Simulation summary

- formation of adsorbed 1,3-cyclohexadiene and H* from cyclo[CH₂CH₂CH₂CHCHCH]* on Ru(0001), chd: 1,3-cyclohexadiene: rev-vdW-DF2 (remark: not checked against measurements) reaction energy (each species adsorbed separately) -0.26 eV
- Mo–CH₃C(O)CHC(CH₂)O bond cleavage in adsorbed Mo(CH₃C(O)CHC(CH₂)O) on Mo(111), with both fragments staying adsorbed: optB88-vdW//rev-vdW-DF2 (remark: this method puts whole depositions too far uphill) reaction energy (each species adsorbed separately) 0.06 eV